amorphous SiO2 with 4.1 OH per nm², etch step (*O)SiF3 + HCl(g) → *OH + SiClF3(g) (HCl breaking the last Si-O back bond; once the site has reacted with 1 HF), at a site where one Si atom starts bonded to F at 1.56, F at 1.57, F at 1.57, O at 1.59 Å, 1.45 nm² cell by r2SCAN+rVV10 (remark: one patch of a glass that a learned potential made; one site of one small amorphous model; the surface is metastable, as it has a lower form) → d(O–H) of the new bond in the product 0.97 Å